Calculated properties

1. CsCl-type RuSi (space group Pm-3m), (100) surface, slab: large: RPBE adsorption energy of H by RPBE 0.04 eV
2. Ag7Al7TcHF32 (space group P1): r2SCAN shear modulus 25 GPa, Young's modulus 65 GPa
3. Bi1 Ta2 (space group No. 129): rev-vdW-DF2 density 14.04 g/cm³, states at Fermi level 0.638 per eV per atom
4. PdGe2Te2I2Br2 (space group P-3m1): rev-vdW-DF2 magnetic moment 0.00 μB per atom
5. Ag15 Al16 In1 S8 Se24 (space group No. 1): r2SCANh calculated band gap 1.63 eV
6. In1 Sb8 Si24 (space group No. 164): r2SCAN density 3.47 g/cm³, energy above competing phases 109 meV/atom, cohesive energy 3.99 eV/atom, states at Fermi level 0.18 per eV per atom
7. Al1 C2 Cl1 Nb2 Sc2 (space group No. 194): r2SCAN density 5.04 g/cm³, energy above competing phases 45 meV/atom, cohesive energy 6.11 eV/atom, states at Fermi level 0.20 per eV per atom
8. CrVO4-type InVO4: HSE06 magnetic moment 0.00 μB per atom
9. N8 Nd4 Sm1 Ta2 Tb1 (space group No. 12): r2SCAN bulk modulus 187 GPa
10. B12 Be6 H1 Pd6 Ru24 W12 (space group No. 6), no spin: r2SCAN calculated band gap 0.00 eV
11. Mg22 Sn1 Te24 (space group No. 38): r2SCAN+rVV10 density 3.90 g/cm³, energy above competing phases 22 meV/atom, cohesive energy 3.16 eV/atom
12. Bi3 Gd1 O6 (space group No. 15): r2SCAN volume 18.1 Å³ per atom
13. Co6 Cs1 Ge8 (space group No. 191): r2SCAN density 6.46 g/cm³, energy above competing phases 93 meV/atom, cohesive energy 4.04 eV/atom, states at Fermi level 0.78 per eV per atom
14. Al2 Mg1 O4 (space group No. 160): r2SCAN bulk modulus 196 GPa; vs experimental value: Al2 Mg1 O4 (spinel, Fd-3m): bulk modulus = 196.9 GPa
15. Bi2Si3O9 (space group P63/m), (0001) surface, slab: large: the study of adsorption in HSE06+D4 (starting from r2SCAN's structures) adsorption energy of OH by HSE06+D4 2.53 eV
16. B2 Co2 U1 (space group No. 139): PBEsol bulk modulus 244 GPa